Calculated properties

formula, symmetry, case, theory, result, experimental value
HgSTe4, Pmmn, at p = 6 GPa, r²SCAN, density 7.812 g/cm³; mean distance to the nearest neighbour 2.750 Å; shortest distance from Hg to its first shell of neighbours 2.854 Å; longest distance from Hg to its first shell of neighbours 3.051 Å; change in volume -20.41 %, -
fluorite-type tin dioxide, -, -, r²SCAN, density 7.694 g/cm³, "SnO2 (tetragonal, P42/mnm): density 7 g/cm³"
ordered PbS0.25Se0.75, Pmm2, -, r²SCAN+rVV10, density 8.021 g/cm³; mean distance to the nearest neighbour 3.008 Å; lattice constant a 4.309 Å; lattice constant b 12.23 Å; lattice constant c 4.313 Å; mean distance from the Pb site to its 3 nearest neighbours 3.020 Å, -
Ga4Se3Te3, P2/m, -, PBE+D3(BJ), density 6.182 g/cm³; mean distance to the nearest neighbour 2.606 Å; lattice constant a 6.755 Å; lattice constant b 3.746 Å; lattice constant c 9.538 Å; β of the conventional cell 90.45 °, -
chromium(III) fluoride (CrF3), R-3c, -, GGA-PBEsol, density 3.877 g/cm³; mean distance to the nearest neighbour 1.902 Å; lattice constant a 4.953 Å; lattice constant c 13.18 Å; mean distance from the Cr site to its 6 nearest neighbours 1.902 Å, "density 3.8 g/cm³ (288 to 298 K), a = 4.98, c = 13.22 Å (trigonal)"
ZrSi2Nb2N5, R3m, -, GGA-PBE, density 6.637 g/cm³; mean distance to the nearest neighbour 2.065 Å; lattice constant a 2.927 Å; lattice constant c 40.78 Å; mean distance from the Si site to its 6 nearest neighbours 2.000 Å, -
Sr2PbTiO6, I4/m, -, GGA-PBEsol, density 6.658 g/cm³; mean distance to the nearest neighbour 2.096 Å; lattice constant a 5.652 Å; lattice constant c 8.218 Å; mean distance from the Pb site to its 6 nearest neighbours 2.150 Å, -
TlCdI3, Cmcm, -, r²SCAN, density 6.179 g/cm³; mean distance to the nearest neighbour 3.098 Å; lattice constant a 4.395 Å; lattice constant b 14.89 Å; lattice constant c 11.46 Å; mean distance from the Cd site to its 6 nearest neighbours 3.017 Å, -